{"compound": "Si: silicon with 2 B and 1 F added, and 1 Si removed, in charge state −1, structure 7e2c4e", "method": "DFT-r2SCAN", "energy from the start [eV]": -1.91}